| Formula | Symmetry | System | Theory | Remark | Result |
|---|---|---|---|---|---|
| gaseous PMe2(SH) | - | - | PBE0-D3(BJ) | - | P-L bond length (L bound through C) 1.838 Å; P-L bond length (L bound through S) 2.125 Å; intrinsic atomic orbital charge on the central P 0.51 e; net atomic charge of the central phosphorus atom by Bader partitioning 1.39 e |
| the gas-phase dissociative ionization e⁻ + PtBr(CO) → Pt(CO)⁺ + Br + 2 e⁻ | - | - | r2SCAN-D4//ωB97X-D3(BJ) | not checked against measurements | thermochemical onset at 0 K 12.14 eV |
| cubic RhSi | P2₁3 | Cl incorporated on the Si sublattice (ClSi) | LAK + defect scattering theory | not checked against measurements; only the initial slope, as a whole at.% may add far less; may not be converged with the cell's size | specific residual resistivity (dilute limit) 213 μΩ cm per at.% |
| non-crystalline SiO₂ of normal mass density from a bond-switching simulation | - | one NH3 molecule | r2SCAN+rVV10 | not checked against measurements; the glass is a bond-switching model | median over 5 cells of the minimum solution energy (relative to the free gas, negative if bound) -0.82 eV; ΔE_sol with ZPE (most stable site, relative to the free gas, < 0 if bound, median of 5 cells) -0.66 eV |
| gaseous MoCl3(NMe2) | - | name: trichloro(dimethylamido)molybdenum | ωB97M-V without VV10//ωB97X-D3(BJ) | not checked against measurements | isotropic static electronic polarizability 18.3 Å³ |
| PbTa3S6 | P63/mcm | r2SCAN structure | r2SCAN + Boltzmann transport with a constant relaxation time | this method missed its lab check on Hall coefficients for a constant mean free path; so anisotropic that a polycrystal's value can lie far from the mean | ordinary low-field Hall coefficient RH for B ∥ a at 295 K (negative for electrons) 6.32 ×10⁻¹⁰ m³/C; ordinary weak-field Hall coefficient at 295 K with the field along the c axis (negative for electron-like carriers) 15.0 ×10⁻¹⁰ m³/C; ordinary ⟨RH⟩ (295 K, B → 0, orientation average) 9.21 ×10⁻¹⁰ m³/C |
| amorphous InGaZnO₄ | - | O atom (neighbours Zn at 1.90 Å (which has 5 O), In at 2.04 Å (5 O), In at 2.19 Å (6 O)), defect-free, quenched sample 2, 1 eV broadening, energy scale calibrated to ZnO's measured peak | r2SCAN with a full core hole | such values missed their lab check; a learned potential made the glass | O K-edge absorption onset at a cross section of 0.25 Mb 531.04 eV; intensity-weighted mean energy of the O K-edge absorption (528–548 eV) 538.39 eV; O K-edge XAS peak position (1st of 3 peaks) 533.2 eV; absorption peak position E_peak at the O K edge (peak 2 of 3) 537.4 eV; energy of the 3rd of 3 peaks in the O K-edge XAS spectrum 539.6 eV |
| clean (001) face of TiSi₂ in the C54 structure | - | C atom (in C2H5; bonded to 3 H and C, and to Ti of the surface) of reacted GaEt3 (split into C4H10Ga (on Si and Ti) and C2H5 (on Si and Ti)), coverage 0.64 per nm² | r2SCAN ΔSCF on r2SCAN+rVV10 geometries | its lab check passed, but had no case like this; the thin slab distorts; the surface is metastable, as it has a lower form; other products may be lower | C 1s core-level binding energy (CLBE, Fermi-level reference, aligned to one measured peak) 285.32 eV |
| gas-phase reaction TiCl4(NH3) → TiCl4 + NH3 | - | - | a collision-limit estimate on CCSD(T)//PBE0-D3(BJ) | not checked against measurements | log10(k∞,max/s⁻¹) at 200 °C 10.0; log10(k∞,max/s⁻¹) at 300 °C 11.2; log10(k∞,max/s⁻¹) at 400 °C 12.0 |
| clean CoSi₂(111) surface with Si–Co–Si trilayer termination | - | N atom (in C2H8NSi; bonded to 2 C and Si, and to Si of the surface) of reacted SiH3(NMe2) (split into C2H8NSi (on Co and Si) and H (on Co and Si)), coverage 0.91 per nm² | r2SCAN ΔSCF on r2SCAN+rVV10 geometries | not checked against measurements; other products may be lower | core-level N 1s binding-energy shift (relative to N bonded to 2 C and Si in gaseous SiH3(NMe2), after adding the adsorbate-free surface's work function) 0.27 eV; initial-state part of the N 1s shift (relative to N bonded to 2 C and Si in gaseous SiH3(NMe2), after adding the adsorbate-free surface's work function) 3.06 eV; final-state (screening) part of the N 1s shift (relative to N bonded to 2 C and Si in gaseous SiH3(NMe2), after adding the adsorbate-free surface's work function) -2.79 eV |
| wurtzite GaN containing 8.33 at.% scandium relative to total cations | - | (0001) film at -2% biaxial strain, one quasi-random Ga44Sc4N48 cell, single domain | DFT-r2SCAN | not checked against measurements | elastic stiffness coefficient c11 (Voigt notation) 366 GPa; elastic stiffness coefficient c12 (Voigt notation) 161 GPa; elastic stiffness coefficient c13 (Voigt notation) 114 GPa; elastic stiffness coefficient c33 (Voigt notation) 395 GPa; elastic stiffness coefficient c44 (Voigt notation) 85 GPa |
| SiF₂ precursor or reactant on an unpassivated monoclinic HfO₂(1̄11) surface | - | coverage 0.76 per nm², intact | HSE06-D3//r2SCAN+rVV10 | not checked against measurements; a bond of the surface opens | adsorption energy E_ads (negative = exothermic) -0.32 eV |
| gas-phase reaction BMe2F → BMeF + Me | - | - | r2SCAN-D4//PBE0-D3(BJ) | not checked against measurements | enthalpy of bond dissociation at 298 K 411.7 kJ mol⁻¹ |
| bare W(110) | - | reaction Mo(NtBu)2(NMe2)2 → Mo(NtBu)2(NMe2)* + NMe2* (Mo(NtBu)2(NMe2)2 = bis(tert-butylimido)bis(dimethylamido)molybdenum) at a full inhibitor layer of 3-hexyne (bound by hexyne → C6H9* + ½ H2; 3.4 per nm²), less one molecule per cell,, 1.48 nm² cell | rev-vdW-DF2//r2SCAN+rVV10 | not checked against measurements; a higher saddle may lie on the way; the inhibitors move aside, over an unknown barrier | apparent barrier (transition state vs. separated reactants) 3.21 eV; activation barrier relative to the adsorbed state 3.99 eV; shift of the transition-state energy by the inhibitor, inhibited less uninhibited surface, each at its best site 7.96 eV |
| Al-doped rutile TiO₂ with 2 Al replacing Ti and 1 O vacancy per 8 formula units | - | lowest arrangement found, (001) film at +1% biaxial strain, space group Cm | HSE06 on r2SCAN+rVV10 geometries | not checked against measurements | calculated bandgap energy 3.79 eV |
| SiH2(NHtBu)2 adsorbed on bare anatase TiO2(101) | - | coverage 0.52 per nm², intact | RPBE-D3//r2SCAN+rVV10 | not checked against measurements; at best metastable, as a reacted form is lower in r2SCAN+rVV10 | adsorption energy E_ads (negative = exothermic) -1.41 eV |